substitutional Zr at a lattice site 0.7 Å below the stepped Mo(321) surface was studied in BEEF-vdW on rescaled rev-vdW-DF2 geometries (remark: the same calculation in rev-vdW-DF2 missed its lab check on pure metals), where its substitutional energy of Zr at the Mo site (μ_Zr and μ_Mo from the pure solids) equals -0.98 eV and its ΔE_seg (this site minus the equivalent site at 4.0 Å depth) equals -0.79 eV.

Sc substituting for one Mo atom at a depth of 2.4 Å in Si-terminated hexagonal MoSi2(10-11) was studied in RPBE on rescaled rev-vdW-DF2 geometries (remark: the same calculation in rev-vdW-DF2 missed its lab check on pure metals), where its substitutional energy of Sc at the Mo site (μ_Sc and μ_Mo from the pure solids) equals 0.65 eV and its ΔE_seg (this site minus the equivalent site at 4.6 Å depth) equals 0.01 eV.